Calculated properties

At the rev-vdW-DF2 level, adsorbed TaBr5 + adsorbed Al → adsorbed TaBr4 + adsorbed AlBr on Al-terminated Al3Ta(110) (remark: this method puts whole depositions too far uphill; the surface itself rearranges) shows a reaction energy with each species adsorbed separately of -0.90 eV.
According to RPBE//rev-vdW-DF2, the reaction CH3NC(CH3)NCH* + O* → CH3NC(CH3)NC* + OH* on Ir(111) (remark: not checked against measurements) has a reaction energy with each species adsorbed separately of -0.10 eV.
At the PBE0-D3(BJ) on r²SCAN+rVV10 geometries level, the reaction Si-O + H2 → Si-H + H-O of one molecule with one Si-O bond in porous organosilicate glass (SiCOH) with two methyl groups to three Si (modelled as Si27C18O45H54) (mean over 3 typical bonds) (remark: the same calculation in r2SCAN+rVV10 missed its lab check on reaction energies; the glass is a bond-switching model) shows a product-state energy with the free molecule plus empty glass as the zero of energy (negative = more stable) of 1.17 eV.
At the optB88-vdW//rev-vdW-DF2 level, CH3C(C)C(C)CH2* + O* -> CH2C(C)C(C)CH2* + OH* on Ru (0001) (remark: not checked against measurements) shows a reaction energy with each species adsorbed separately of 0.78 eV.
According to optB88-vdW//r²SCAN+rVV10, the reaction N-H* + MoCl5 → N-MoCl4* + HCl at a full inhibitor layer of benzoic acid (bound by PhCOOH + NH2* → C7H5O2* + NH3; 4.3 per nm²) on amorphous Si3N4 with 4.3 NH2 and 4.3 NH per nm² (1.16 nm² cell) (remark: not checked against measurements; its edge-sharing tetrahedra may be unusually reactive; one patch of a glass that a learned potential made; the slab has a lower form) has a ΔEr for non-interacting reactants going to non-interacting products of 1.79 eV.
At the rev-vdW-DF2 level, Mo(NH2)Br2* + H* → Mo(NH2)Br* + HBr* on the Mo/N-terminated β-Mo2N(001) surface (remark: this method puts whole depositions too far uphill; the program warned about an electronic state) shows a reaction energy with each species adsorbed separately of 1.63 eV.
According to r²SCAN+rVV10//rev-vdW-DF2, the Nb(CH3O)5* + H* -> Nb(CH3O)4* + CH3OH* step on the Si-terminated NbSi2(10-12) slab (remark: this method puts whole depositions too far uphill) has a reaction energy with each species adsorbed separately of 0.89 eV.
At the rev-vdW-DF2 level, the reaction Ni(dmap)2* → Ni(CH3N(CH3)CH2C(CH3)O)(dmap)* + H* on Si-terminated NiSi2(111) (dmap: 1-dimethylamino-2-propoxide) (remark: this method puts whole depositions too far uphill) shows a reaction energy with each species adsorbed separately of -1.56 eV.
At the rev-vdW-DF2//r²SCAN+rVV10 level, the reaction [C4H9S]* + MoCl5 → Cl* + [C4H9S]MoCl4 at a full inhibitor layer of butanethiol (bound by BuSH + OH* → C4H9S* + H2O; 5.7 per nm²) on OH-terminated wz-CoO(0001), 5.7 bridge-bonded OH per nm², a model for cobalt's native oxide (in-plane cell area 1.40 nm²) (remark: not checked against measurements; in the adsorbed product the ligand only bridges to the surface; its electronic state is in doubt; other bonds change too; this method nearly closes the oxide's gap) shows a ΔE_rxn (separated reactants → adsorbed products) of 1.18 eV.
At the r²SCAN+rVV10//rev-vdW-DF2 level, the reaction Ta(Cp)* → Ta* + (Cp)* on N-terminated ε-TaN(10-11) (remark: this method puts whole depositions too far uphill) shows a reaction energy with each species adsorbed separately of 1.36 eV.
At the optB88-vdW//rev-vdW-DF2 level, SiH4(ads) → SiH3(ads) + H(ads) on TiSi(210) (Si termination, b < c < a setting) (remark: not checked against measurements) shows a reaction energy with each species adsorbed separately of -0.02 eV.
At the r²SCAN+rVV10//rev-vdW-DF2 level, the reaction Rh(CH3CH(CH2)CH3)F2* → Rh(CH3CH(CH2)CH3)F* + F* on Al/Rh-terminated RhAl(110) (remark: this method puts whole depositions too far uphill) shows a reaction energy with each species adsorbed separately of -0.15 eV.
At the rev-vdW-DF2 level, CHNC(CH3)NC* + O* -> CNC(CH3)NC* + OH* on Ni (111) (remark: not checked against measurements) shows a reaction energy with each species adsorbed separately of -0.50 eV.
At the optB88-vdW//rev-vdW-DF2 level, the reaction Si2H6* + I* → SiH3SiH2* + HI* on Si-terminated ZrSi2(021) (axes c < a < b) (remark: not checked against measurements; a pose with a barely broken bond is lower) shows a reaction energy with each species adsorbed separately of 0.63 eV.
At the optB88-vdW//rev-vdW-DF2 level, the reaction Al(dmap)I2* → Al(dmap)I* + I* on Al-terminated θ-CuAl2(001) (dmap: 1-dimethylamino-2-propoxide) (remark: this method puts whole depositions too far uphill) shows a reaction energy with each species adsorbed separately of 0.03 eV.
According to optB88-vdW//rev-vdW-DF2, cyclo[CCHCHCH(O)CHCH]_ads → cyclo[CCCHCH(O)CHCH]_ads + H_ads at the molybdenum (110) surface (remark: not checked against measurements) has a reaction energy with each species adsorbed separately of -0.56 eV.